First-principles data

Sc4NiPt2Zn [R-3m]
functional: r2SCAN
bulk resistivity times mean free path along the axis where the product is largest: 11.3 ×10⁻¹⁶ Ω m²

triclinic UIn2SrBr8 [P-1]
functional: r2SCAN+U shifted to the HSE06 gap
theoretical absorption onset relative to the band gap: 0.04 eV
absorption threshold for vertical transitions at α = 10 μm⁻¹: 4.59 eV
589 nm absorption coefficient due to k-conserving transitions: 0.00 per μm
η_max of an ideal 0.5 μm thick solar cell (direct transitions only): 15.0 %

rhombohedral In2ZnSr4 [R-3m]
functional: r2SCAN
plasma energy: 2.04 eV
Fermi velocity v_F (rms): 2.68 ×10⁵ m/s
electrical resistivity times electron MFP: 34.3 ×10⁻¹⁶ Ω m²
min. plasma freq.: 1.80 eV
ħω_p (max): 2.16 eV
ρλ along the most favorable axis: 31.3 ×10⁻¹⁶ Ω m²

tetragonal Rh6CoCr [P4/mmm]
functional: r2SCAN
electronic density of states at the Fermi level N(E_F): 0.89 per eV per atom